Crystal & Symmetry & Functional & Formation energy from the elements [eV/atom] \\
\hline
MnSrO2I & Cmcm & r²SCAN+U & -2.3 \\
Pb3SrS4 & R-3m & r²SCAN+rVV10 & -1.1 \\
Sn4Pd8DyLi3 & Pm-3m & r2SCAN & -0.7 \\
RhDyGe & Pnma & r2SCAN & -1.1 \\